the aqueous cleavage of the Si-H bond of SiH(SiH3)2-H (a cluster model of silicon) by F⁻, 3 further explicit waters, etchant at 1 mol/L, associative path | PBE0-D3(BJ)/SMD//B3LYP-D4 (remark: this method missed its lab check; the change with temperature is unreliable) | log₁₀(k_TST/s⁻¹) per bond (80 °C, [etchant] = 1 M) -5.0
the aqueous cleavage of the Si-Sn bond of SiH3-SnH3 (a cluster model of SiGeSn) by HF, 3 further explicit waters, etchant at 1 mol/L, associative path | LC-ωPBE-D3(BJ)/SMD//B3LYP-D4 (remark: this method missed its lab check; the change with temperature is unreliable; rough, as its top isn't a saddle) | log₁₀(k_TST/s⁻¹) per bond (80 °C, [etchant] = 1 M) -3.2
the aqueous cleavage of the Si-Ge bond of SiH3-GeH3 (a cluster model of SiGe) by F⁻, 3 further explicit waters, etchant at 1 mol/L, associative path | ωB97M-V/C-PCM//B3LYP-D4 (remark: this method missed its lab check; the change with temperature is unreliable; ωB97M-V's barriers for Ge and SiGe are far above those from measured etch rates) | log₁₀(k_TST/s⁻¹) per bond (80 °C, [etchant] = 1 M) 2.5
H3O⁺-assisted hydrolysis of the Nb–N bond of NbO(OH)2-NHNbO(OH)2 (a model cluster for the oxidized niobium nitride surface) in water, 3 further explicit waters, etchant at 1 mol/L, hydrolysis | LC-ωPBE-D3(BJ)/SMD//B3LYP-D4 (remark: this method missed its lab check; the change with temperature is unreliable; rough, as its top isn't a saddle; the metal has fewer neighbors than in many solids, so may react far more easily than its film; the metal may hold too few waters; ωB97M-V's barriers on metals are below measured ones; forms with a further bridge, which can be much lower, were left out) | log₁₀(k_TST/s⁻¹) per bond (80 °C, [etchant] = 1 M) 8.3 | log₁₀(k_TST/s⁻¹) per bond (160 °C, [etchant] = 1 M) 9.4
HF-facilitated hydrolytic rupture of the boron–fluorine bond of [B(OH)3-F]⁻ under aqueous conditions, 3 further explicit waters, etchant at 1 mol/L, dissociative path | LC-ωPBE-D3(BJ)/SMD//B3LYP-D4 (remark: this method missed its lab check; the change with temperature is unreliable) | log₁₀(k_TST/s⁻¹) per bond (80 °C, [etchant] = 1 M) 5.2
the aqueous cleavage of the Mo-O bond of MoO2(OH)-OMoO2OH (a cluster model of MoO3) by HCl, 3 further explicit waters, etchant at 1 mol/L, its parts already together, a path on which the metal first binds the new group | r2SCAN-D4/SMD//B3LYP-D4 (remark: this method missed its lab check; the change with temperature is unreliable; the metal has fewer neighbors than in many solids, so may react far more easily than its film; the metal may hold too few waters; ωB97M-V's barriers on metals are below measured ones; forms with a further bridge, which can be much lower, were left out) | log10 of the Eyring rate constant per bond (s⁻¹) at 80 °C and 1 M preassociated etchant 0.7
H3PO4-promoted Si–N bond cleavage by H2O in aqueous solution at a Si(NH2)-NH corner of the silicon nitride model cage Si4(NH)6 (H on the other corners), 3 further explicit waters, etchant at 1 mol/L, associative path | ωB97M-V/C-PCM//B3LYP-D4 (remark: this method missed its lab check; the change with temperature is unreliable; ωB97M-V's Si-N barriers are far below those from measured etch rates) | log₁₀(k_TST/s⁻¹) per bond (80 °C, [etchant] = 1 M) 7.5 | log₁₀(k_TST/s⁻¹) per bond (160 °C, [etchant] = 1 M) 6.5
aqueous cleavage of the Si-O bond of Si(OH)3-OPO(OH)2 (a cluster model of phosphosilicate glass) by water (helped by H3PO4), 3 further explicit waters, etchant at 1 mol/L, associative path | ωB97M-V/C-PCM//B3LYP-D4 (remark: this method missed its lab check; the change with temperature is unreliable) | log₁₀(k_TST/s⁻¹) per bond (80 °C, [etchant] = 1 M) 5.1 | log₁₀(k_TST/s⁻¹) per bond (160 °C, [etchant] = 1 M) 4.2
breaking of the Si-N bond of the SiN_x model cluster Si(NH2)(OH)2-N(SiH3)2 by the HF/H3O⁺ pair in water, 3 further explicit waters, etchant at 1 mol/L, its parts already together, associative path | LC-ωPBE-D3(BJ)/SMD//B3LYP-D4 (remark: this method missed its lab check; the change with temperature is unreliable; probably overstates the barrier, as another protonated group would leave first; ωB97M-V's Si-N barriers are far below those from measured etch rates) | log10 of the Eyring rate constant per bond (s⁻¹) at 80 °C and 1 M preassociated etchant 9.5
aqueous-phase H3O⁺-promoted hydrolysis of the Si–O linkage in Si(OCH3)2(CH2CH2CH3)-OCH3, 3 further explicit waters, etchant at 1 mol/L, associative path | LC-ωPBE-D3(BJ)/SMD//B3LYP-D4 (remark: this method missed its lab check; the change with temperature is unreliable; probably too high, as the hydronium must stay beside the bond) | log₁₀(k_TST/s⁻¹) per bond (80 °C, [etchant] = 1 M) -1.9 | log₁₀(k_TST/s⁻¹) per bond (160 °C, [etchant] = 1 M) -0.9
H3O⁺-assisted hydrolysis of the Zr–N bond of ZrF3-NHZr(OH)3 (a model cluster for the oxidized zirconium nitride surface) in water, 3 further explicit waters, etchant at 1 mol/L, hydrolysis | LC-ωPBE-D3(BJ)/SMD//B3LYP-D4 (remark: this method missed its lab check; the change with temperature is unreliable; the metal has fewer neighbors than in many solids, so may react far more easily than its film; the metal may hold too few waters; ωB97M-V's barriers on metals are below measured ones; forms with a further bridge, which can be much lower, were left out) | log₁₀(k_TST/s⁻¹) per bond (80 °C, [etchant] = 1 M) 3.8 | log₁₀(k_TST/s⁻¹) per bond (160 °C, [etchant] = 1 M) 5.5
the aqueous cleavage of the Ti-O bond of Ti(OH)3-OTi(OH)3 (a cluster model of TiO2) by H2SO4, 3 further explicit waters, etchant at 1 mol/L, its parts already together, a path on which the metal first binds the new group | r2SCAN-D4/SMD//B3LYP-D4 (remark: this method missed its lab check; the change with temperature is unreliable; a lower path may exist; the metal has fewer neighbors than in many solids, so may react far more easily than its film; the metal may hold too few waters; ωB97M-V's barriers on metals are below measured ones; forms with a further bridge, which can be much lower, were left out) | log10 of the Eyring rate constant per bond (s⁻¹) at 80 °C and 1 M preassociated etchant 6.8 | log10 of the Eyring rate constant per bond (s⁻¹) at 160 °C and 1 M preassociated etchant 6.8
wet chemical oxidation of the Ge-Sn bond in GeSn (cluster model GeH2(OH)-SnH3) by HO2⁻ in water, 3 further explicit waters, etchant at 1 mol/L, one-step oxidation | r2SCAN-D4/SMD//B3LYP-D4 (remark: this method missed its lab check; the change with temperature is unreliable) | log₁₀(k_TST/s⁻¹) per bond (80 °C, [etchant] = 1 M) 7.6
the aqueous cleavage of the Ti-N bond of Ti(OOH)(OH)2-NHTi(OH)3 (a cluster model of titanium nitride in peroxide) by F⁻, 3 further explicit waters, etchant at 1 mol/L, a path on which the metal first binds the new group | r2SCAN-D4/SMD//B3LYP-D4 (remark: this method missed its lab check; the change with temperature is unreliable; the metal has fewer neighbors than in many solids, so may react far more easily than its film; the metal may hold too few waters; ωB97M-V's barriers on metals are below measured ones; forms with a further bridge, which can be much lower, were left out) | log₁₀(k_TST/s⁻¹) per bond (80 °C, [etchant] = 1 M) 6.6
the aqueous cleavage of the In-O bond of [In(OH)3-OSi(OH)3]⁻ (a cluster model of a silicate of In) by F⁻, 3 further explicit waters, etchant at 1 mol/L, a path on which the metal first binds the new group | PBE0-D3(BJ)/SMD//B3LYP-D4 (remark: this method missed its lab check; the change with temperature is unreliable; continuum solvation is poor at so high a charge; the metal has fewer neighbors than in many solids, so may react far more easily than its film; the metal may hold too few waters; ωB97M-V's barriers on metals are below measured ones; forms with a further bridge, which can be much lower, were left out) | log₁₀(k_TST/s⁻¹) per bond (80 °C, [etchant] = 1 M) 4.6
Ga-O bond breaking by HF(aq) plus H3O⁺(aq) in Ga2O3 modeled as a Ga(OH)F(H2O)-OGa(OH)2(H2O) cluster, 3 further explicit waters, etchant at 1 mol/L, its parts already together, a path on which the metal first binds the new group | PBE0-D3(BJ)/SMD//B3LYP-D4 (remark: this method missed its lab check; the change with temperature is unreliable; the metal has fewer neighbors than in many solids, so may react far more easily than its film; the metal may hold too few waters; ωB97M-V's barriers on metals are below measured ones; forms with a further bridge, which can be much lower, were left out) | log10 of the Eyring rate constant per bond (s⁻¹) at 80 °C and 1 M preassociated etchant 6.9
wet-etch reaction in which NH3 in water breaks the Si-Si bond of silicon modeled as a Si(SiH3)2(OH)-SiH3 cluster, 3 further explicit waters, etchant at 1 mol/L, direct path with no adduct | ωB97M-V/C-PCM//B3LYP-D4 (remark: this method missed its lab check; the change with temperature is unreliable) | log₁₀(k_TST/s⁻¹) per bond (80 °C, [etchant] = 1 M) -6.8
breaking of the Si-N bond of the SiN_x model cluster Si(NH2)3-NHSi(OH)3 by the HF/H3O⁺ pair in water, 3 further explicit waters, etchant at 1 mol/L, its parts already together, associative path | LC-ωPBE-D3(BJ)/SMD//B3LYP-D4 (remark: this method missed its lab check; the change with temperature is unreliable; probably overstates the barrier, as another protonated group would leave first; another path, with a much lower barrier, may be taken instead; ωB97M-V's Si-N barriers are far below those from measured etch rates) | log10 of the Eyring rate constant per bond (s⁻¹) at 80 °C and 1 M preassociated etchant 2.8
aqueous cleavage of the Si-H bond of Si(SiH3)3-H (a cluster model of silicon) by HF2⁻ with NH4⁺, 3 further explicit waters, etchant at 1 mol/L, its parts already together, associative path | ωB97M-V/C-PCM//B3LYP-D4 (remark: this method missed its lab check; the change with temperature is unreliable) | log10 of the Eyring rate constant per bond (s⁻¹) at 80 °C and 1 M preassociated etchant -2.5
aqueous-phase Si–Br bond breaking by F⁻ attack on a Si(SiH3)3–Br cluster representing silicon after halogen etching, 3 further explicit waters, etchant at 1 mol/L, associative path | r2SCAN-D4/SMD//B3LYP-D4 (remark: this method missed its lab check; the change with temperature is unreliable; rough, as its top isn't a saddle) | log₁₀(k_TST/s⁻¹) per bond (80 °C, [etchant] = 1 M) 3.7
aqueous reaction SiF3-NHSiH3 + HF2⁻ (Si–N scission, SiN_x cluster model), 3 further explicit waters, etchant at 1 mol/L, associative path | LC-ωPBE-D3(BJ)/SMD//B3LYP-D4 (remark: this method missed its lab check; the change with temperature is unreliable; ωB97M-V's Si-N barriers are far below those from measured etch rates) | log₁₀(k_TST/s⁻¹) per bond (80 °C, [etchant] = 1 M) 7.4
aqueous-phase oxidation of the Ge-H bond in the Ge(GeH3)(OH)2-H cluster model of Ge by the HO2⁻ anion, 3 further explicit waters, etchant at 1 mol/L, multistep oxidation | ωB97M-V/C-PCM//B3LYP-D4 (remark: this method missed its lab check; the change with temperature is unreliable; probably too high, as this functional overestimates saddles with a long O-O bond; ωB97M-V's barriers for Ge and SiGe are far above those from measured etch rates) | log₁₀(k_TST/s⁻¹) per bond (80 °C, [etchant] = 1 M) -2.6
wet chemical oxidation of the Ge-Si bond in SiGe (cluster model GeH2(SiH3)-SiH3) by HO2⁻ in water, 1 further explicit water, etchant at 1 mol/L, multistep oxidation | r2SCAN-D4/SMD//B3LYP-D4 (remark: this method missed its lab check; the change with temperature is unreliable; with so few waters the separated reactants lie too high, so the etchant seems too reactive; ωB97M-V's barriers for Ge and SiGe are far above those from measured etch rates) | log₁₀(k_TST/s⁻¹) per bond (80 °C, [etchant] = 1 M) 7.5
aqueous Ge–Si oxidation reaction between H2O2 and the GeH(SiH3)(OH)–SiH3 molecular cluster model of SiGe, 3 further explicit waters, etchant at 1 mol/L, multistep oxidation | LC-ωPBE-D3(BJ)/SMD//B3LYP-D4 (remark: this method missed its lab check; the change with temperature is unreliable; ωB97M-V's barriers for Ge and SiGe are far above those from measured etch rates) | log₁₀(k_TST/s⁻¹) per bond (80 °C, [etchant] = 1 M) -6.6